Simulation summary

crystal & symmetry & system & method & remark & valence band maximum below the vacuum level [eV] \\
\hline
iridium pentafluoride (510) & C2/c & F-terminated, with half a plane of F, half a plane of F, F, 2 Ir and 4 F beneath, from the bulk band edges & r2SCAN+rVV10 & - & 8.66 \\
alpha-magnesium orthogermanate (100) & - & Mg-terminated, with 2 O beneath, from the bulk band edges & DFT-r2SCAN & - & 5.95 \\
Bi2TmO4Br (102) & P4/mmm & O-terminated, with O and Bi beneath, from the bulk band edges & DFT-HSE06 & 4f levels left out & 6.31 \\
LuAP (001) & Pnma & terminated by 2 O, with O beneath, from the bulk band edges & DFT-r2SCAN & - & 6.87 \\
Nd3NaGeS7 (10-10) & P6_3 & terminated by half a plane of Na, with S beneath, from the bulk band edges & DFT-r2SCAN & 4f levels left out & 4.26 \\
double perovskite UMgBa2O6 (100) & - & Ba2O2-terminated, with MgUO4 beneath, from the bulk band edges & DFT-HSE06 & - & 5.08 \\
ordered Mg0.25Cd0.25Zn0.5O (102) & I-42m & O-terminated, with MgCdZn2O2 beneath, from the bulk band edges & DFT-HSE06 & - & 6.67 \\
Sc2(HPO3)3 & P63/m & (10-10) surface, ending in H over P, from the bulk band edges & DFT-r2SCAN & - & 7.53 \\
AlYS3 (121) & Pnma & terminated by S (out of 3 S), with 2 S (out of 3 S) and S beneath, from the bulk band edges & DFT-HSE06 & - & 6.57 \\
FeSbO4 & Cmmm & (111) surface, ending in 2 O over FeSb, from the bulk band edges & DFT-HSE06 & - & 8.34 \\
Mn3KCs2F12 (111) & C2/c & terminated by CsF (out of CsF2), with F, CsF (out of CsF2) and F beneath, from the bulk band edges & r2SCAN+U & - & 6.25 \\
SrLiSb (001) & Pnma & Sr-terminated, with Sb beneath, from the bulk band edges & DFT-HSE06 & - & 2.30 \\